Calculated properties

| Formula | Space group | Method | Specific heat cv at 298 K [kJ/(kg K)] |
|---|---|---|---|
| GaAlSe3 | Cc | r2SCAN+rVV10 | 0.343 |
| SrYAgTe2S | Cmcm | r2SCAN+rVV10 | 0.253 |